Simulation summary

Crystal  Case  Theory  Nearest-neighbor C-La distance (charge state -1) [Å]  Distance of the C atom from the lattice site, charge -1 [Å]  Nearest-neighbor C-La distance (charge state -2) [Å]  Distance of the C atom from the lattice site, charge -2 [Å]
hexagonal lanthana  C_O center, lattice site of multiplicity 1 and Wyckoff letter a, bonded to 6 La and 6 O, bond lengths averaging 2.94 Å  r²SCAN  2.72  0.00  2.67  0.00